{"compound": "monoclinic AlGaSb2O8", "space_group": "P2", "system": "+0.5% equibiaxial strain in (001)", "method": "r2SCAN", "strain-induced change in total energy [meV atom⁻¹]": 0.625, "⟨σ_∥⟩ (tension positive) [GPa]": 1.932}
{"compound": "orthorhombic HfZrO4", "space_group": "Pmn21", "system": "-3% uniaxial strain parallel to [100]", "method": "PBEsol", "strain-induced change in total energy [meV atom⁻¹]": 8.131, "σ (uniaxial, tension positive) [GPa]": -8.949}
{"compound": "BaZnO2", "space_group": "Cmcm", "system": "+3% biaxial strain in the (010) plane, other dimensions held", "method": "PET-OMAD-S (machine-learned potential)", "strain-induced change in total energy [meV atom⁻¹]": 16.59, "⟨σ_∥⟩ (tension positive) [GPa]": 5.476}
{"compound": "full-Heusler TaFe2Al", "space_group": "Fm-3m", "system": "+0.8% biaxial strain in the (110) plane", "method": "MS2", "strain-induced change in total energy [meV atom⁻¹]": 1.151, "⟨σ_∥⟩ (tension positive) [GPa]": 3.924}